{"formula": "non-crystalline InGaZnO4", "case": "O atom (bonded to 1 Ga and 2 Zn; to 1 Ga and 3 Zn without the defect; 2.64 Å from the defect) at an O vacancy holding one H (charge +1; as H on metal; the missing O was bonded to 1 In, 1 Ga and 1 Zn; nearest metals Ga at 1.8 Å, Zn at 2.1 Å, In at 2.4 Å, Zn at 3.0 Å and Ga at 3.5 Å)", "xc": "r2SCAN", "remark": "such values missed their lab check; a learned potential made the glass; includes a lasting rearrangement of the glass", "¹⁷O C_Q [MHz]": 3.79, "quadrupole asymmetry parameter η": 0.46}